With WC, we obtain for SiSe2 (I-42d) a calculated bandgap of 2.22 eV. Measurements on SiSe2 (phase not stated) find a band gap of 2.4 eV.